{"formula": "RhPd7", "sg": "Fm-3m", "xc": "MACE-MPA-0 (machine-learned potential)", "longitudinal speed of sound in a polycrystal [km/s]": 4.446, "transverse speed of sound in a polycrystal [km/s]": 2.199, "elastic Debye temperature [K]": 296.1}
{"formula": "Bi2CuZr6", "sg": "P-62m, #189", "xc": "r²SCAN", "calculated band gap [eV]": 0.00}
{"formula": "Fe5ZrSc4", "sg": "P4/mmm, #123", "xc": "MS-PBEl", "calculated band gap [eV]": 0.00}
{"formula": "W2NbHfSi2", "sg": "Amm2, #38", "xc": "MACE-MPA-0 (machine-learned potential)", "formation energy [eV/atom]": -0.16}
{"formula": "ZrMn6GaPb5", "sg": "P-6m2", "xc": "optB88-vdW", "remark": "not the ground state", "density of states within about 0.4 eV of the Fermi level [states/eV per atom]": 0.996, "spin polarisation near the Fermi level [%]": -26.50, "largest spin moment on one atom [μB]": 3.165}
{"formula": "rocksalt InN", "sg": "Fm-3m, #225", "xc": "HSE", "calculated band gap [eV]": 1.10, "experiment": "InN (wurtzite, P63mc): band gap 0.69 eV (0 K)"}
{"formula": "Al2SSe2", "sg": "I41md, #109", "case": "at a pressure of 4 GPa", "xc": "r²SCAN", "mean electron effective mass [m_e]": 0.37}
{"formula": "SnHgPb3S5", "sg": "R3m, #160", "xc": "AM05", "volume [Å³/atom]": 24.7}
{"formula": "In4CuNi2", "sg": "R-3m, #166", "xc": "AM05", "density of states within about 0.2 eV of the Fermi level [states/eV per atom]": 0.521}
{"formula": "ZnMgSSe", "sg": "Pm, #6", "case": "ε_biax = +1.6% in the (001) plane", "xc": "PET-MAD-S 1.6+D3(BJ) (machine-learned potential)", "volume [Å³/atom]": 22.8}
{"formula": "Co2CuAl4", "sg": "R-3m", "xc": "r²SCAN", "formation energy [eV/atom]": -0.36}
{"formula": "Al3Zn2PdY3", "sg": "P-62m, #189", "xc": "SevenNet-l3i5 (machine-learned potential)", "volume [Å³/atom]": 20.3}
{"formula": "TlHg2LiTe4", "sg": "I-42m, #121", "xc": "GGA-PBEsol", "shear modulus (Hill average) [GPa]": 10.82, "Young's modulus (Hill average) [GPa]": 29.09, "elastic constant C11 [GPa]": 39.06, "elastic constant C12 [GPa]": 26.74, "elastic constant C13 [GPa]": 26.73, "elastic constant C33 [GPa]": 42.01}
{"formula": "AgPdV2S4", "sg": "P312, #149", "xc": "PET-MAD-S 1.6 (machine-learned potential)", "remark": "without LO-TO splitting", "highest zone-center phonon frequency [cm-1]": 486}
{"formula": "GdYO4", "sg": "Cm", "xc": "HSE", "calculated band gap [eV]": 5.56}
{"formula": "Re2MnO8", "sg": "P-3m1, #164", "xc": "CAM-B3LYP", "remark": "not the ground state", "net magnetic moment [μB/atom]": 0.45}
{"formula": "Al3PdNi4", "sg": "P4/mmm, #123", "xc": "BLYP", "density of states within about 0.2 eV of the Fermi level [states/eV per atom]": 0.456}
{"formula": "BiSc2LiO6", "sg": "R3, #146", "xc": "AM05", "remark": "doubtful", "mean electron effective mass [m_e]": 1.41}
{"formula": "PbRhHfLi", "sg": "F-43m, #216", "xc": "rVV10", "formation energy [eV/atom]": -0.40}
{"formula": "SnMgSTe", "sg": "Amm2, #38", "xc": "GGA-PBEsol", "formation energy [eV/atom]": -0.62}
{"formula": "InAl7Ir2Ba2", "sg": "P2/m, #10", "xc": "r²SCAN", "volume [Å³/atom]": 22.3}
{"formula": "ZnPbTe2", "sg": "R-3m, #166", "case": "at a pressure of 0.5 GPa", "xc": "GGA-PBEsol", "volume [Å³/atom]": 27.2}
{"formula": "CoNiCu3", "sg": "Imm2", "case": "at 10 GPa", "xc": "SevenNet-0 (machine-learned potential)", "volume [Å³/atom]": 10.8}
{"formula": "Hf2ZrTiN4", "sg": "C2/m", "case": "+3% biaxial strain in the (100) plane, other dimensions held", "xc": "r²SCAN", "mean distance to the nearest neighbour [Å]": 2.240, "shortest distance from Ti to its first shell of neighbours [Å]": 2.287, "longest distance from Ti to its first shell of neighbours [Å]": 2.296}